Compound	Case	Method	Remark	Result
the reaction SiClCH3* → SiCH3* + Cl* on Co/Si-terminated CoSi2(110)	-	r2SCAN+rVV10//rev-vdW-DF2	the same calculation in rev-vdW-DF2 missed its lab check	transition-state energy relative to the adsorbed reactant 0.23 eV
fragmentation of surface-bound Ir(cyclo[C(CH2)CHCHCHCH])(chd) into Ir(chd) and cyclo[C(CH2)CHCHCHCH] adsorbates on iridium (100)	chd: 1,3-cyclohexadiene	RPBE//rev-vdW-DF2	an adsorbate's ring lies on the surface, and has nearly left its metal; the barrier may be far too high, as the path may not begin at the reactant's lowest pose	transition-state energy relative to the adsorbed reactant 1.32 eV
bond scission in RuCl2(CO)3* to give RuCl2(CO)2* and CO* on Al-terminated RuAl(100) with a pre-existing H adlayer of 13.0 atoms per nm²	1.07 nm² cell	r2SCAN+rVV10//rev-vdW-DF2	the same calculation in rev-vdW-DF2 missed its lab check on clean surfaces' barriers; the layer rearranges into a higher form than its reference, and a lower one may exist; it may split as it lands; the barrier may be too high, as the path starts above the reactants' lowest state	transition-state energy relative to the adsorbed reactant 0.79 eV
the reaction CH3CH2OH* → CH3CH2O* + H* on Ru(0001) precovered with 11.8 F per nm²	1.02 nm² cell	rev-vdW-DF2	this method missed its lab check on clean surfaces' barriers	transition-state energy relative to the adsorbed reactant 2.04 eV; reverse activation barrier from the separately adsorbed products 1.07 eV; E_TS relative to the gas-phase reactant 0.48 eV; change in transition-state energy from the clean surface, with both energies relative to the gas 0.60 eV